compound  space group  case  functional  result
Mg3 O4 V1  P2/c, No. 13  -  spin-polarised G0W0@HSE06 (with PBEsol+U's spin-orbit coupling added)  energy separation between spin-up and spin-down conduction band minima from one-shot GW on HSE06 with spin-orbit interaction 0.00 eV; Eg (HSE06+G0W0+SOC) 4.26 eV; offset of the lowest unoccupied d level above the conduction band edge from HSE06-based G₀W₀ including spin-orbit coupling 1.72 eV
CaSb2F8  C2  -  derived from diffusion Monte Carlo on cohesion (with LDA's fixed nodes) and from the RPA on formation and cohesion (on r2SCAN's orbitals)  RPA underestimate of E_coh 0.23 eV per atom
Li2 Na1 Sb1  Fm3̄m, No. 225  -  r2SCAN+rVV10  formation energy -0.69 eV per atom
Au1 Mn1  P4/mmm, No. 123  -  r2SCAN  elastic shear modulus 38 GPa; E-modulus 104 GPa
La3SnI3  I4132  -  r2SCAN+rVV10  formation energy -1.42 eV per atom
Ni1 O1 Zr3  Cmcm, No. 63  -  r2SCAN  formation energy -1.40 eV per atom
CdI2-type MgI2  P-3m1  (0001) surface  r2SCAN+rVV10  surface energy 0.10 J m⁻²
Nowotny–Juza lithium zinc phosphide  -  -  r2SCAN+rVV10  calculated density 3.73 g cm⁻³; signed distance to the hull of all other phases (positive above) -132 meV atom⁻¹; atomization energy per atom 2.93 eV per atom
C1 In2 Ti4  I4₁/amd, No. 141  -  r2SCAN  calculated density 6.29 g cm⁻³; signed distance to the hull of all other phases (positive above) 29 meV atom⁻¹; atomization energy per atom 4.97 eV per atom; electronic DOS g(EF) 0.41 per eV per atom
Ga3 K2  I4/mmm, No. 139  -  r2SCAN  formation energy -0.23 eV per atom
Cr2 Ge5 Ti4  Ibam, No. 72  -  r2SCAN  elastic shear modulus 92 GPa; E-modulus 220 GPa
Rb2TcCl6  Fm-3m  -  r2SCAN+rVV10  bulk modulus 19 GPa